bare (111)-oriented rhodium surface, Br atom (bonded to H, and to Rh of the surface) of intact adsorbed HBr, surface coverage 1.01 nm⁻² by r2SCAN ΔSCF on r2SCAN+rVV10 geometries (remark: not checked against measurements; at best metastable, as a reacted form is lower) -> Br 3d5/2 core-electron binding energy shift (ΔCEBE) relative to Br bound to H in an isolated HBr molecule once the adsorbate-free substrate's work function is added -1.67 eV, Br 3d5/2 CLS in the initial-state approximation, relative to Br bonded to H in gas-phase HBr, after addition of the adsorbate-free slab's work function 1.84 eV, screening term in ΔEB(Br 3d5/2) relative to H-bound Br in HBr(g), with the adsorbate-free work function φ added to the Fermi-referenced EB -3.51 eV
In-Zn-O in the amorphous phase (In:Zn at. ratio 2:1), O atom (neighbours Zn at 2.05 Å (which has 4 O), In at 2.05 Å (5 O), Zn at 2.07 Å (4 O), In at 2.28 Å (5 O); 2.5 Å from the defect) at an O vacancy (charge +2; the missing O was bonded to 1 In and 3 Zn; nearest metals Zn at 2.0 Å, Zn at 2.0 Å, Zn at 2.3 Å, In at 2.7 Å and In at 3.3 Å) by LAK on r2SCAN geometries (remark: such values missed their lab check; a learned potential made the glass; the sign means little, as η is near 1) -> ¹⁷O NMR quadrupolar coupling parameter C_Q -2.24 MHz, EFG tensor asymmetry 0.96
Ru(0001), with a full layer of H in fcc hollows, C atom (in C11H24N3Zr, which has no bond to the surface; bonded to 3 H and N; C-N 1.45 Å; one of 5 alike) of reacted ZrCp(NMe2)3 (turned into C11H24N3Zr (with H from the slab, with no bond to the surface)), coverage 0.99 per nm² by PBEsol ΔSCF on r2SCAN+rVV10 geometries (remark: its lab check passed, but had no case like this; other products may be lower; the hole is probably overscreened in this small cell; a charge-transfer final state, so the main line may lie higher) -> C 1s core-level binding energy (CLBE, Fermi-level reference, aligned to one measured peak) 286.50 eV
gaseous ZrBr3, name: zirconium tribromide by binary-encounter-Bethe (BEB) theory on Hartree-Fock orbitals with an ωB97M-V threshold (remark: not checked against measurements; Hartree-Fock's electronic state may differ from DFT's) -> total electron impact ionisation cross-section at 8 eV 0.00795 Å², total electron impact ionisation cross-section at 10 eV 0.241 Å², total electron impact ionisation cross-section at 12 eV 0.522 Å², total electron impact ionisation cross-section at 15 eV 3.25 Å², total electron impact ionisation cross-section at 20 eV 7.51 Å², total electron impact ionisation cross-section at 30 eV 12.2 Å²